Computed values

| Formula | Space group | Theory | N(E$_{F}$) [per eV per atom] |
|---|---|---|---|
| K$_{2}$Hg$_{2}$Br$_{5}$ | C2/m, no. 12 | r2SCAN+rVV10 | 0.074 |